Calculated properties

r2SCAN run on YCo2In [Pmma] (remark: has imaginary modes) finished: most negative phonon frequency = -78 cm^-1, high-frequency edge of the phonon DOS = 273 cm^-1